First-principles data

| Formula | Space group | System | Functional | Remark | Magnetic moment [μB per atom] |
|---|---|---|---|---|---|
| NpS<sub>2</sub> | P4/nmm | (001) facet, 14.9 Å film | LDA | - | 1.16 |
| Na₃HoCl₆(010) | P2₁/c | film thickness 7.2 Å | PBEsol+SOC | - | 0.39 |
| Mn<sub>2</sub>CrSrF<sub>8</sub> | Cmmm | (100) facet, 10.5 Å film | MS0 | not the ground state | 1.17 |
| PdMnTe<sub>4</sub> | C2/m | (010) facet, 4.0 Å film | HLE17 | - | 0.76 |
| Ni<sub>8</sub>PtCo<sub>2</sub> | C2/m | (100) facet, 12.3 Å film | r2SCAN | - | 0.94 |
| SnCoFeTi | F-43m | (110) facet, 6.3 Å film | r2SCAN | doubtful | 0.81 |
| EuIrSn2 | Cmcm | (001) surface, 15.0 Å film | PBEsol | - | 1.71 |
| Mn2Fe3Pt2Ni3 | P4mm | (110) surface, 7.3 Å film | HSE06 | not the ground state | 2.16 |
| potassium hexafluoroiridate(V) (KIrF<sub>6</sub>) | R-3m | (11-20) facet, 7.6 Å film | HSE06 | - | 0.25 |
| NiRh | I4<sub>1</sub>/amd | (100) facet, 5.4 Å film | LDA | doubtful | 0.24 |
| Ti<sub>2</sub>CoSe<sub>4</sub> | C2/m | - | HSE06 | - | 0.16 |
| AuCo<sub>8</sub> | I4/mmm | (001) facet, 3.5 Å film | HISS | doubtful: the cells may be in different spin or electronic states, so their differences needn't come from the stated change | 1.83 |